Computed values

In5GaAl2P6Sb2 [Pm] | AM05 | enthalpy of mixing ΔH_mix from the R3m end members In3AlP3Sb and Ga3AlP3Sb 15.90 meV per atom